(1 1 1) B2 ScIr surface, half a layer of Ir termination above Sc / r²SCAN / surface energy: 2.32 J/m²
(0 0 1) BaRh2(P2O7)2 surface (P-1), O termination above O / r²SCAN / surface energy: 0.85 J/m²
D019 WCo3 (P63/mmc), (10-11) surface, ending in WCo over 2 Co / r²SCAN / surface energy: 3.24 J/m²
(1 0 0) Ba(NO3)Cl surface (Pnma), Ba termination above O / r²SCAN / surface energy: 0.48 J/m²
(1 0 0) BaP4Te2 surface (Pnma), Te termination above Ba / r2SCAN+rVV10 / surface energy: 0.42 J/m²
(1 1 0) GaCrNbO6 surface (P4_2nm), 3 O termination above Ga2Cr2Nb2O6 / r²SCAN / surface energy: 0.72 J/m²
(1 0 0) ZrMn4Al surface (F-43m), half a layer of Al termination above 2 Mn / r²SCAN / surface energy: 1.95 J/m²
MgGa2TeO6 (C2/c), (110) surface, ending in O over Ga and O / r²SCAN / surface energy: 0.94 J/m²
(1 1 -1) barium metasilicate surface (C2/c), O (out of SiO) termination above O, Si (out of SiO) and O / r²SCAN / surface energy: 0.63 J/m²
(1 0 0) antiperovskite Sr3PbO surface (Pm-3m), half a layer of Sr2O termination above SrPb / r2SCAN+rVV10 / surface energy: 0.95 J/m²
(1 1 0) Ru2NbIn surface (Fm-3m), Ru2NbIn termination above Ru2NbIn / r²SCAN / surface energy: 2.23 J/m²
(0 0 1) Au3SnP7 surface (P2_1/m), 3 Au termination above 3 P / r²SCAN / surface energy: 0.51 J/m²
(0 1 0) Ni3Sn4 surface (C2/m), Ni3Sn4 termination above Ni3Sn4 / r²SCAN / surface energy: 1.15 J/m²
(10-11) iron(III) selenite surface (P6_3/m), O termination above Se / r2SCAN+U / surface energy: 0.30 J/m²
(0 2 1) Cu2NiO4 surface (C2/c), half a layer of O termination above half a layer of Cu, half a layer of O and O / r2SCAN+U / surface energy: 1.04 J/m²
(1 0 1) K2NiF4-type SRO214 surface, half a layer of O termination above Sr / r²SCAN / surface energy: 1.31 J/m²
(1 1 0) Ag2MgGeS4 surface (Pmn2_1), Mg termination above S / r²SCAN / surface energy: 0.32 J/m²
(0 0 1) Fe2CuGe2 surface (Pmma), half a layer of Cu termination above Fe / r²SCAN / surface energy: 1.67 J/m²
Ba2LaTaO6 (P21/c), (111) surface, ending in 2 O over 2 O and O / r²SCAN / surface energy: 0.92 J/m²
(0 0 1) baddeleyite titanium(IV) oxide surface, O termination above O and Ti / r²SCAN / surface energy: 1.07 J/m²; vs measured: TiO2 (rutile, P42/mnm): mean surface energy 2.2 J/m² (calorimetry)
BaAl4 (I4/mmm), (112) surface, ending in Al over BaAl2 / r²SCAN / surface energy: 0.78 J/m²
(10-11) Ba3Al3P5 surface (R-3c), Al termination above Al and P / r2SCAN+rVV10 / surface energy: 1.07 J/m²
Fe3Ga2 (R-3m), (01-15) surface, ending in Fe3Ga2 over Fe3Ga2 / r²SCAN / surface energy: 1.45 J/m²
(0 0 1) RbAuO surface (I4/mmm), RbAuO termination above RbAuO / r²SCAN / surface energy: 0.28 J/m²
(1 0 0) Ga2AlVO6 surface (C2/c), Ga termination above O / r2SCAN+U / surface energy: 1.39 J/m²
(0 0 1) Ba2Pd(AsO4)2 surface (C2/m), O termination above O and Ba / r²SCAN / surface energy: 0.33 J/m²
(1 0 1) AgBiP2S6 surface (P-1), AgS2 termination above Bi / r2SCAN+rVV10 / surface energy: 0.34 J/m²
(10-10) ErAl2Ge2 surface (P-3m1), half a layer of Er termination above AlGe / r²SCAN / surface energy: 1.10 J/m²
(0 1 0) Ag2MnCr2Se6 surface (C2/m), CrSe2 termination above Ag / r²SCAN / surface energy: 0.80 J/m²
(1 0 1) SrAgSeF surface (P4/nmm), Sr termination above AgF / r²SCAN / surface energy: 0.67 J/m²
(0 0 1) CsUVO6 surface (P2_1/c), O termination above V / r²SCAN / surface energy: 0.53 J/m²
Ba4ErRu3O12 (Cm), (11-1) surface, ending in BaO over BaO3 / r²SCAN / surface energy: 1.08 J/m²